Calculated properties

KPb2YBr8 [#10] by r2SCAN+rVV10 => enthalpy of formation -1.5 eV/atom
AlV2O4 [#141] by r2SCAN+U => maximum sphere-projected spin moment 1.83 μ_B, avg. spin splitting (VBM − 1 eV to VBM) 0.094 eV, average spin splitting within 1 eV above the conduction band minimum 0.32 eV, maximum current spin polarization 89 %, energy of the most stable non-altermagnetic spin configuration with respect to the most stable altermagnetic one 57 meV per magnetic atom
HfRhPdAu [#47] by r2SCAN => CIE 1976 lightness 82, colour parameter a* -1, b* (CIELAB color) -3, chroma C* 3
NaAuSn [#62] by r2SCAN => imaginary dielectric function ε_2 (interband only) at 0.5 eV 30, imaginary dielectric function ε_2 (interband only) at 0.75 eV 36, imaginary dielectric function ε_2 (interband only) at 1 eV 41, imaginary dielectric function ε_2 (interband only) at 1.25 eV 30, imaginary dielectric function ε_2 (interband only) at 1.5 eV 20, imaginary dielectric function ε_2 (interband only) at 2 eV 23
NiPdPt2 [#166] by r2SCAN => plasma energy 6.91 eV, rms Fermi velocity ⟨v_F²⟩^(1/2) 6.81 ×10⁵ m/s, resistivity–mean free path product (ρλ) 7.55 ×10⁻¹⁶ Ω m², ħω_p,min 4.43 eV, largest principal value of ω_p 7.86 eV, resistivity × MFP along the best axis 5.85 ×10⁻¹⁶ Ω m²
HfTa5C5 [#12] by r2SCAN => average QTAIM charge of Hf 2.03 e, average QTAIM charge of Ta 1.63 e, average QTAIM charge of C -2.03 e
BaAg5 [F-43m] by r2SCAN => average Bader volume of Ba 24.1 Å^3, average Bader volume of Ag 21.5 Å^3
Li2SrOsCl8 [#2] by r2SCAN+rVV10 => separation of the two highest valence bands in the VBM spin channel 0.43 eV